(111)-oriented Al3Ir surface (space group #221), 8.9 Å film
functional: DFT (PBEsol)
remark: doubtful: the k-mesh, or the interpolation on it, may be too coarse
surface energy: 1.1 J/m2

(11-20)-oriented AlScN2 surface (space group #160), 11.5 Å film
functional: r2SCAN meta-GGA
ionization potential: 4.2 eV

CuNaAs (space group #194), neutral missing sodium atom (v_Na), 24-atom cell, from the pure elements
functional: MACE-MPA-0 (machine-learned potential)
formation energy: 2.0 eV

MoCr2W3N6 (space group #146)
functional: r2SCAN meta-GGA
density of states within about 0.4 eV of the Fermi level: 0.596 states/eV per atom

Sn4Ag6Cd5Li (space group #42)
functional: DFT (PBE)
density of states within about 0.4 eV of the Fermi level: 0.343 states/eV per atom
energy of mixing from Li3Ag3Sn2 and Cd3Ag3Sn2 in the Pmm2 structure: -0.137 meV/atom

Al6PSb3As2 (space group #6)
functional: RPBE
computed band gap: 0.8 eV

(100)-oriented NiRuGe2 surface (space group #4), 4.8 Å film
functional: r2SCAN meta-GGA
density of states within about 0.2 eV of the Fermi level: 0.411 states/eV per atom

BiSbSeTe2, Zn substituting for Sb in a sheet, 14.3% Zn
functional: DFT (PBEsol)
remark: doubtful
net spin moment of the cell: 0.045 μB
largest spin moment on one atom: 0.002 μB